At the r2SCAN+rVV10 level, monoclinic CuKSi₁₀O₂₁ [P2/c, no. 13] shows a compression modulus of 42 GPa. At the r2SCAN+U level, monoclinic SnNiSi₂O₆ [C2/c, no. 15] shows a compression modulus of 122 GPa. At the r2SCAN meta-GGA level, Y6Cu16Zn7 [Fm-3m] shows a compression modulus of 100 GPa. According to r2SCAN meta-GGA, Co7GeN [F-43m] has a compression modulus of 228 GPa. At the r2SCAN+rVV10 level, monoclinic SnZn₂MgPN₅ [P2₁, no. 4] shows a compression modulus of 166 GPa. At the r2SCAN+rVV10 level, tetragonal digallium pentatelluride (Ga₂Te₅) [I4/m, no. 87] shows a compression modulus of 24 GPa. According to r2SCAN+rVV10, hexagonal InCsB₂N₂ [P6̄m2, no. 187] has a compression modulus of 46 GPa. At the GGA-PBEsol level, Ta3Re [Immm] shows a compression modulus of 250 GPa. According to r2SCAN+rVV10, triclinic Rh₂AuTe₄ [P1̄, no. 2] has a compression modulus of 93 GPa. According to r2SCAN meta-GGA, monoclinic TaMgYCaO₆ [Pc, no. 7] has a compression modulus of 161 GPa. At the r2SCAN meta-GGA level, monoclinic YNdB₂N₄ [C2, no. 5] shows a compression modulus of 162 GPa. According to r2SCAN meta-GGA, hexagonal Ga₃Hf₆Sc₂C₄Br [P6̄m2, no. 187] has a compression modulus of 134 GPa.